Relaxed structures from a DFT study of Ni on Al's site at the threading edge (a-type) dislocation in AlN (P63mc)

They can include metastable forms and reference structures, such as a clean host or a free molecule. Learned potentials proposed many of the starting structures, and made any amorphous part.

The defect in the dipole's cell (Al339N340Ni, net moment 1 μB), relaxed in r2SCAN:
680
Lattice="26.4386 0 -0.0002 1.6211 26.9622 -0.0001 0 0 9.9566" pbc="T T T"
Al 20.372 21.884 0.007
Al 23.963 21.864 0.002
N 8.98 9.059 1.821
N 22.187 16.247 1.837
N 20.891 19.112 1.802
N 23.483 19.105 1.801
N 18.923 0.2 1.9
N 22.188 0.175 1.899
N 15.626 0.34 1.901
N 25.482 0.263 1.899
N 2.37 0.424 1.898
N 12.301 0.538 1.901
N 5.698 0.59 1.899
N 8.998 0.65 1.901
N 20.57 2.831 1.895
N 23.808 2.845 1.895
N 0.641 2.942 1.896
N 17.327 2.901 1.897
N 3.959 3.106 1.898
N 14.037 3.058 1.9
N 7.325 3.303 1.901
N 10.682 3.278 1.902
N 19.008 5.522 1.892
N 22.189 5.489 1.891
N 25.38 5.534 1.892
N 15.805 5.634 1.898
N 2.167 5.658 1.897
N 12.531 5.839 1.906
N 5.464 5.873 1.906
N 8.983 6.245 1.931
N 20.659 8.193 1.882
N 23.724 8.195 1.882
N 17.614 8.285 1.883
N 26.776 8.293 1.883
N 3.333 8.48 1.88
N 14.625 8.462 1.881
N 11.75 8.733 1.858
N 6.203 8.765 1.856
N 22.19 10.891 1.872
N 19.209 10.958 1.874
N 25.173 10.958 1.874
N 1.678 11.147 1.877
N 16.269 11.141 1.878
N 4.582 11.389 1.871
N 13.366 11.372 1.873
N 7.482 11.627 1.858
N 10.476 11.619 1.858
N 20.715 13.616 1.862
N 23.663 13.613 1.862
N 17.806 13.82 1.874
N 26.574 13.816 1.873
N 3.048 14.046 1.875
N 14.896 14.042 1.876
N 5.98 14.247 1.871
N 11.971 14.243 1.872
N 8.977 14.314 1.869
N 19.332 16.485 1.866
N 25.043 16.472 1.864
N 1.508 16.708 1.876
N 16.43 16.716 1.877
N 4.457 16.893 1.877
N 13.486 16.896 1.878
N 7.462 16.989 1.877
N 10.487 16.99 1.877
N 18.063 19.372 1.876
N 26.305 19.353 1.875
N 2.839 19.524 1.881
N 15.095 19.54 1.882
N 5.891 19.635 1.883
N 12.054 19.645 1.883
N 8.975 19.678 1.883
Ni 22.19 20.612 1.946
N 24.023 21.837 1.885
N 20.32 21.857 1.885
N 17.016 22.087 1.898
N 27.34 22.051 1.897
N 4.161 22.213 1.893
N 13.776 22.246 1.894
N 7.377 22.307 1.891
N 10.574 22.32 1.891
N 22.171 24.454 1.905
N 25.5 24.538 1.905
N 18.845 24.581 1.905
N 2.404 24.72 1.898
N 15.514 24.789 1.899
N 5.709 24.877 1.896
N 12.233 24.929 1.897
N 8.978 24.958 1.896
Al 22.183 17.979 2.445
Al 18.937 2.009 2.475
Al 22.189 1.982 2.475
Al 15.656 2.146 2.476
Al 25.46 2.064 2.475
Al 2.33 2.219 2.476
Al 12.33 2.347 2.477
Al 5.67 2.395 2.476
Al 9 2.467 2.476
Al 20.591 4.629 2.476
Al 23.793 4.642 2.477
Al 0.579 4.736 2.478
Al 17.383 4.701 2.477
Al 3.854 4.895 2.48
Al 14.133 4.854 2.48
Al 7.224 5.099 2.497
Al 10.792 5.07 2.503
Al 19.106 7.319 2.479
Al 22.191 7.284 2.478
Al 25.282 7.33 2.479
Al 1.907 7.45 2.482
Al 16.051 7.429 2.482
Al 4.9 7.638 2.484
Al 13.061 7.611 2.484
Al 7.715 7.942 2.493
Al 10.227 7.915 2.489
Al 20.681 9.983 2.477
Al 23.7 9.985 2.477
Al 17.685 10.081 2.478
Al 26.701 10.088 2.478
Al 3.213 10.279 2.477
Al 14.739 10.263 2.477
Al 6.112 10.539 2.474
Al 11.838 10.514 2.473
Al 8.977 10.759 2.472
Al 19.209 12.741 2.475
Al 22.188 12.668 2.472
Al 25.17 12.74 2.474
Al 1.661 12.944 2.475
Al 16.284 12.94 2.475
Al 4.574 13.176 2.475
Al 13.373 13.164 2.475
Al 7.494 13.378 2.477
Al 10.458 13.372 2.477
Al 20.703 15.379 2.468
Al 23.669 15.374 2.468
Al 17.81 15.613 2.473
Al 26.567 15.606 2.472
Al 3.037 15.838 2.476
Al 14.904 15.837 2.476
Al 5.984 16.022 2.477
Al 11.963 16.019 2.478
Al 8.975 16.086 2.478
Al 19.403 18.269 2.474
Al 24.967 18.252 2.473
Al 1.408 18.5 2.476
Al 16.525 18.511 2.477
Al 4.396 18.678 2.476
Al 13.545 18.682 2.477
Al 7.443 18.771 2.476
Al 10.506 18.772 2.476
Al 18.599 21.113 2.455
Al 25.751 21.089 2.453
Al 2.585 21.296 2.468
Al 15.343 21.317 2.469
Al 5.795 21.418 2.472
Al 12.152 21.429 2.473
Al 8.977 21.463 2.473
Al 20.49 23.639 2.469
Al 23.847 23.619 2.469
Al 27.218 23.834 2.471
Al 17.129 23.876 2.471
Al 4.092 23.998 2.473
Al 13.841 24.037 2.473
Al 7.359 24.097 2.474
Al 10.597 24.111 2.474
Al 22.172 26.28 2.472
Al 25.471 26.347 2.473
Al 18.872 26.393 2.473
Al 2.361 26.512 2.474
Al 15.548 26.591 2.474
Al 5.685 26.672 2.474
Al 12.25 26.732 2.474
Al 8.979 26.759 2.474
N 7.685 7.847 4.344
N 10.259 7.828 4.344
N 8.976 10.729 4.33
N 23.681 15.346 4.342
N 20.69 15.35 4.343
N 22.183 17.928 4.292
N 19.41 18.229 4.346
N 24.959 18.211 4.343
N 18.935 2.03 4.387
N 22.191 2.003 4.386
N 25.463 2.089 4.385
N 2.332 2.248 4.386
N 15.652 2.17 4.388
N 5.673 2.423 4.391
N 12.323 2.373 4.392
N 8.999 2.49 4.392
N 20.592 4.641 4.38
N 17.387 4.714 4.383
N 23.792 4.657 4.38
N 0.576 4.754 4.382
N 3.849 4.917 4.387
N 14.136 4.872 4.388
N 7.235 5.129 4.394
N 10.77 5.105 4.394
N 19.11 7.316 4.372
N 22.192 7.285 4.371
N 25.277 7.329 4.371
N 1.893 7.442 4.369
N 16.065 7.418 4.37
N 4.868 7.612 4.363
N 13.092 7.585 4.365
N 20.678 9.973 4.365
N 23.703 9.976 4.365
N 17.679 10.064 4.366
N 26.707 10.073 4.366
N 14.733 10.241 4.367
N 3.218 10.258 4.366
N 6.115 10.509 4.354
N 11.834 10.486 4.356
N 19.196 12.72 4.359
N 22.188 12.652 4.356
N 25.183 12.721 4.359
N 1.676 12.921 4.364
N 16.268 12.916 4.365
N 13.358 13.141 4.364
N 4.587 13.155 4.363
N 7.501 13.358 4.353
N 10.449 13.351 4.354
N 17.797 15.586 4.359
N 26.58 15.58 4.358
N 3.047 15.82 4.366
N 14.894 15.817 4.367
N 5.991 16.009 4.364
N 11.955 16.004 4.364
N 8.975 16.075 4.363
N 1.397 18.485 4.369
N 16.535 18.494 4.37
N 4.392 18.671 4.372
N 13.549 18.674 4.373
N 7.442 18.769 4.372
N 10.506 18.769 4.372
N 18.623 21.117 4.397
N 25.725 21.094 4.397
N 2.571 21.307 4.387
N 15.356 21.324 4.387
N 5.791 21.429 4.382
N 12.157 21.438 4.382
N 8.978 21.473 4.38
N 20.486 23.676 4.392
N 23.849 23.657 4.391
N 17.129 23.9 4.389
N 27.217 23.861 4.388
N 4.092 24.023 4.386
N 7.36 24.117 4.384
N 10.598 24.129 4.384
N 13.841 24.057 4.386
N 22.171 26.305 4.391
N 18.868 26.42 4.39
N 25.473 26.374 4.388
N 2.364 26.543 4.387
N 15.543 26.618 4.39
N 5.688 26.701 4.388
N 8.98 26.783 4.388
N 12.247 26.755 4.388
Al 12.542 5.846 4.941
Al 5.449 5.881 4.939
Al 8.978 6.301 4.862
Al 8.979 9 4.942
N 22.18 20.73 4.881
Al 18.919 0.225 4.963
Al 22.19 0.2 4.963
Al 25.486 0.293 4.963
Al 15.621 0.367 4.963
Al 2.373 0.455 4.963
Al 5.7 0.615 4.962
Al 12.297 0.562 4.962
Al 8.998 0.671 4.961
Al 20.571 2.849 4.963
Al 17.326 2.922 4.962
Al 23.81 2.866 4.962
Al 0.642 2.968 4.961
Al 3.958 3.132 4.959
Al 14.036 3.082 4.96
Al 7.325 3.328 4.953
Al 10.681 3.305 4.954
Al 19.013 5.531 4.961
Al 22.19 5.499 4.962
Al 25.376 5.546 4.96
Al 15.815 5.642 4.957
Al 2.156 5.669 4.956
Al 20.659 8.19 4.964
Al 23.723 8.193 4.964
Al 17.616 8.277 4.965
Al 26.773 8.287 4.964
Al 14.631 8.445 4.965
Al 3.326 8.465 4.964
Al 6.207 8.728 4.956
Al 11.746 8.698 4.956
Al 19.202 10.943 4.965
Al 22.19 10.879 4.965
Al 25.18 10.944 4.965
Al 1.688 11.127 4.964
Al 16.259 11.12 4.965
Al 13.354 11.348 4.963
Al 4.595 11.365 4.963
Al 7.492 11.598 4.961
Al 10.464 11.589 4.961
Al 20.707 13.595 4.963
Al 23.669 13.592 4.963
Al 17.791 13.794 4.963
Al 26.589 13.791 4.963
Al 3.063 14.024 4.965
Al 14.88 14.018 4.965
Al 5.993 14.228 4.965
Al 11.957 14.222 4.965
Al 8.977 14.299 4.964
Al 22.186 16.22 4.951
Al 19.322 16.444 4.961
Al 25.053 16.431 4.961
Al 1.514 16.687 4.967
Al 16.423 16.694 4.967
Al 4.464 16.878 4.968
Al 13.48 16.879 4.968
Al 7.465 16.98 4.967
Al 10.484 16.98 4.967
Al 20.928 19.044 4.989
Al 23.447 19.03 4.99
Al 18.095 19.349 4.976
Al 26.272 19.331 4.975
Al 2.824 19.515 4.972
Al 15.11 19.529 4.972
Al 5.886 19.634 4.97
Al 12.059 19.642 4.97
Al 8.975 19.678 4.968
Al 20.362 21.89 5.003
Al 23.974 21.871 5
Al 17.027 22.105 4.972
Al 27.327 22.072 4.972
Al 4.155 22.229 4.968
Al 7.376 22.32 4.966
Al 10.576 22.331 4.966
Al 13.781 22.258 4.967
Al 22.17 24.486 4.966
Al 18.837 24.61 4.966
Al 25.505 24.57 4.966
Al 2.405 24.749 4.966
Al 15.512 24.812 4.965
Al 5.71 24.901 4.965
Al 12.232 24.948 4.964
Al 8.979 24.977 4.964
N 11.75 8.733 6.836
N 6.203 8.765 6.834
N 8.98 9.059 6.8
N 4.583 11.389 6.85
N 7.482 11.627 6.836
N 10.476 11.619 6.837
N 20.714 13.612 6.84
N 23.663 13.608 6.84
N 5.98 14.247 6.849
N 11.971 14.243 6.85
N 8.977 14.315 6.848
N 22.187 16.237 6.808
N 19.324 16.466 6.841
N 25.052 16.453 6.84
N 20.886 19.104 6.837
N 23.488 19.094 6.835
N 18.922 0.202 6.878
N 22.189 0.176 6.877
N 15.625 0.342 6.879
N 25.484 0.266 6.877
N 2.371 0.425 6.876
N 12.301 0.538 6.879
N 5.698 0.59 6.878
N 8.998 0.65 6.879
N 20.57 2.831 6.873
N 23.809 2.845 6.873
N 0.642 2.943 6.875
N 17.327 2.902 6.875
N 3.959 3.106 6.876
N 14.037 3.058 6.878
N 7.325 3.303 6.88
N 10.682 3.278 6.88
N 19.008 5.522 6.871
N 22.189 5.489 6.869
N 25.38 5.534 6.871
N 15.805 5.634 6.876
N 2.167 5.658 6.876
N 12.53 5.839 6.884
N 5.464 5.872 6.884
N 8.983 6.245 6.91
N 20.658 8.192 6.86
N 23.724 8.194 6.86
N 17.614 8.284 6.861
N 26.776 8.292 6.861
N 3.333 8.48 6.858
N 14.625 8.461 6.859
N 22.19 10.889 6.85
N 19.208 10.956 6.852
N 25.174 10.956 6.852
N 1.679 11.145 6.855
N 16.268 11.139 6.856
N 13.366 11.372 6.851
N 17.803 13.815 6.852
N 26.577 13.81 6.851
N 3.048 14.045 6.854
N 14.895 14.041 6.855
N 1.509 16.707 6.855
N 16.429 16.715 6.856
N 4.458 16.893 6.856
N 13.486 16.896 6.856
N 7.463 16.989 6.855
N 10.487 16.99 6.855
N 18.064 19.37 6.853
N 26.304 19.352 6.852
N 2.839 19.523 6.859
N 15.095 19.54 6.86
N 5.891 19.635 6.861
N 12.054 19.645 6.861
N 8.975 19.678 6.861
Al 22.185 20.66 6.908
N 23.987 21.842 6.893
N 20.356 21.86 6.891
N 17.021 22.087 6.878
N 27.335 22.051 6.877
N 4.16 22.212 6.871
N 13.777 22.246 6.872
N 7.377 22.306 6.87
N 10.574 22.32 6.87
N 22.172 24.46 6.882
N 25.503 24.545 6.881
N 18.842 24.587 6.882
N 2.404 24.72 6.876
N 15.514 24.789 6.878
N 5.709 24.877 6.874
N 12.233 24.929 6.876
N 8.978 24.958 6.874
Al 20.702 15.374 7.445
Al 23.67 15.37 7.445
Al 22.184 17.965 7.43
Al 19.402 18.249 7.444
Al 24.967 18.232 7.443
Al 18.611 21.112 7.434
Al 25.739 21.087 7.433
Al 2.582 21.296 7.447
Al 15.346 21.317 7.447
Al 23.856 23.633 7.448
Al 20.482 23.65 7.448
Al 27.217 23.835 7.45
Al 17.13 23.877 7.45
Al 18.936 2.01 7.453
Al 22.19 1.983 7.453
Al 15.655 2.147 7.454
Al 25.461 2.065 7.454
Al 2.33 2.219 7.454
Al 12.33 2.347 7.455
Al 5.67 2.395 7.454
Al 9 2.467 7.454
Al 20.591 4.63 7.455
Al 23.793 4.643 7.455
Al 0.579 4.737 7.456
Al 17.383 4.701 7.456
Al 3.854 4.895 7.458
Al 14.133 4.854 7.458
Al 7.224 5.099 7.475
Al 10.792 5.07 7.481
Al 19.105 7.318 7.458
Al 22.191 7.284 7.456
Al 25.282 7.33 7.458
Al 1.908 7.45 7.46
Al 16.051 7.429 7.46
Al 4.9 7.638 7.462
Al 13.061 7.611 7.463
Al 7.715 7.942 7.471
Al 10.227 7.915 7.467
Al 20.681 9.982 7.455
Al 23.701 9.984 7.455
Al 17.684 10.079 7.457
Al 26.702 10.087 7.456
Al 3.213 10.278 7.456
Al 14.738 10.263 7.456
Al 6.112 10.539 7.452
Al 11.838 10.514 7.452
Al 8.977 10.759 7.45
Al 19.208 12.739 7.453
Al 22.188 12.666 7.45
Al 25.171 12.738 7.452
Al 1.663 12.941 7.453
Al 16.282 12.937 7.454
Al 4.574 13.176 7.453
Al 13.372 13.164 7.453
Al 7.494 13.378 7.455
Al 10.458 13.372 7.455
Al 17.806 15.606 7.452
Al 26.571 15.599 7.452
Al 3.039 15.838 7.454
Al 14.903 15.837 7.454
Al 5.984 16.022 7.456
Al 11.963 16.019 7.456
Al 8.975 16.086 7.456
Al 1.406 18.501 7.455
Al 16.527 18.512 7.455
Al 4.395 18.678 7.455
Al 13.545 18.683 7.455
Al 7.443 18.771 7.454
Al 10.506 18.772 7.454
Al 5.794 21.418 7.451
Al 12.152 21.429 7.451
Al 8.977 21.463 7.452
Al 4.092 23.998 7.451
Al 13.841 24.037 7.452
Al 7.359 24.096 7.452
Al 10.597 24.111 7.452
Al 22.172 26.283 7.45
Al 25.473 26.35 7.452
Al 18.871 26.396 7.452
Al 2.361 26.512 7.453
Al 15.548 26.591 7.452
Al 5.685 26.672 7.452
Al 12.25 26.732 7.452
Al 8.979 26.759 7.452
N 19.11 7.316 9.35
N 22.192 7.285 9.35
N 25.277 7.329 9.349
N 1.893 7.441 9.348
N 16.065 7.418 9.349
N 4.868 7.612 9.342
N 13.092 7.585 9.343
N 7.685 7.847 9.322
N 10.259 7.828 9.322
N 20.678 9.972 9.343
N 23.703 9.975 9.343
N 17.678 10.063 9.345
N 26.707 10.072 9.344
N 14.733 10.241 9.345
N 3.218 10.258 9.344
N 6.116 10.509 9.333
N 11.834 10.486 9.335
N 8.976 10.729 9.308
N 19.195 12.719 9.338
N 22.188 12.65 9.335
N 25.184 12.719 9.337
N 1.676 12.92 9.343
N 16.268 12.915 9.344
N 13.358 13.141 9.342
N 4.588 13.155 9.341
N 7.501 13.358 9.332
N 10.449 13.351 9.332
N 20.689 15.346 9.323
N 23.681 15.342 9.322
N 17.797 15.585 9.34
N 26.58 15.578 9.339
N 3.048 15.82 9.345
N 14.893 15.817 9.346
N 5.991 16.009 9.342
N 11.955 16.004 9.343
N 8.975 16.075 9.341
N 22.184 17.904 9.271
N 19.404 18.221 9.32
N 24.966 18.203 9.318
N 1.398 18.485 9.348
N 16.534 18.495 9.349
N 18.935 2.03 9.365
N 22.191 2.003 9.364
N 25.463 2.089 9.363
N 2.332 2.248 9.365
N 15.652 2.17 9.367
N 5.673 2.423 9.369
N 12.323 2.373 9.371
N 8.999 2.49 9.37
N 20.592 4.641 9.359
N 17.387 4.714 9.361
N 23.792 4.657 9.358
N 0.576 4.754 9.36
N 3.849 4.916 9.365
N 14.136 4.872 9.366
N 7.235 5.129 9.373
N 10.77 5.105 9.373
N 4.392 18.672 9.351
N 13.548 18.674 9.351
N 7.443 18.769 9.35
N 10.506 18.769 9.35
N 18.626 21.112 9.37
N 25.722 21.089 9.369
N 2.571 21.307 9.365
N 15.357 21.324 9.365
N 5.791 21.429 9.36
N 12.157 21.438 9.36
N 8.978 21.473 9.359
N 20.487 23.679 9.37
N 23.848 23.661 9.37
N 17.131 23.899 9.368
N 27.215 23.86 9.367
N 4.092 24.023 9.364
N 7.36 24.117 9.363
N 10.598 24.129 9.363
N 13.841 24.057 9.365
N 22.171 26.306 9.37
N 18.868 26.419 9.369
N 25.474 26.374 9.368
N 2.363 26.543 9.365
N 15.543 26.617 9.368
N 5.688 26.701 9.366
N 8.98 26.783 9.366
N 12.247 26.755 9.367
N 22.184 20.719 9.671
Al 8.978 6.301 9.841
Al 18.919 0.225 9.942
Al 22.191 0.2 9.941
Al 25.486 0.293 9.942
Al 15.621 0.367 9.941
Al 2.373 0.455 9.942
Al 5.7 0.615 9.94
Al 12.297 0.562 9.94
Al 8.998 0.671 9.939
Al 20.571 2.849 9.941
Al 17.326 2.922 9.94
Al 23.81 2.866 9.941
Al 0.642 2.967 9.94
Al 3.958 3.132 9.938
Al 14.036 3.081 9.938
Al 7.325 3.328 9.932
Al 10.681 3.305 9.932
Al 19.013 5.531 9.939
Al 22.19 5.499 9.94
Al 25.376 5.546 9.939
Al 15.815 5.642 9.936
Al 2.156 5.669 9.934
Al 12.542 5.846 9.919
Al 5.449 5.881 9.917
Al 20.659 8.189 9.942
Al 23.723 8.193 9.942
Al 17.616 8.276 9.943
Al 26.773 8.286 9.942
Al 14.631 8.444 9.943
Al 3.326 8.464 9.943
Al 6.207 8.728 9.934
Al 11.746 8.698 9.934
Al 8.979 9 9.92
Al 19.201 10.942 9.944
Al 22.19 10.878 9.943
Al 25.181 10.943 9.943
Al 1.688 11.127 9.943
Al 16.259 11.12 9.943
Al 13.354 11.348 9.942
Al 4.595 11.365 9.941
Al 7.492 11.598 9.94
Al 10.464 11.589 9.94
Al 20.707 13.592 9.941
Al 23.67 13.59 9.941
Al 17.791 13.794 9.942
Al 26.589 13.79 9.941
Al 3.063 14.024 9.943
Al 14.88 14.018 9.943
Al 5.993 14.228 9.944
Al 11.957 14.222 9.944
Al 8.977 14.299 9.942
Al 22.186 16.211 9.935
Al 19.324 16.445 9.938
Al 25.051 16.433 9.938
Al 1.514 16.687 9.944
Al 16.424 16.694 9.944
Al 4.464 16.878 9.947
Al 13.48 16.879 9.947
Al 7.465 16.98 9.946
Al 10.484 16.98 9.946
Al 23.441 19.043 9.903
Al 20.934 19.055 9.904
Al 5.886 19.634 9.948
Al 12.059 19.642 9.948
Al 8.975 19.678 9.947
Al 17.03 22.103 9.947
Al 27.324 22.069 9.947
Al 4.155 22.229 9.946
Al 7.376 22.32 9.945
Al 10.576 22.331 9.944
Al 13.781 22.258 9.945
Al 22.17 24.487 9.944
Al 18.839 24.608 9.946
Al 25.503 24.568 9.946
Al 2.404 24.748 9.944
Al 15.513 24.812 9.943
Al 5.71 24.901 9.943
Al 12.232 24.948 9.943
Al 8.979 24.977 9.942
Al 18.098 19.346 9.951
Al 26.269 19.328 9.951
Al 2.824 19.515 9.95
Al 15.11 19.53 9.95
